{"formula": "WMo7N8", "sg": "Pmm2", "xc": "WC", "remark": "doubtful: it includes the strain energy of another functional's geometry", "ΔE_f [eV/atom]": -0.59}
{"formula": "BiTaK2O6", "sg": "Fm-3m, no. 225", "xc": "PBE", "Debye temperature from elastic wave velocities [K]": 514.5}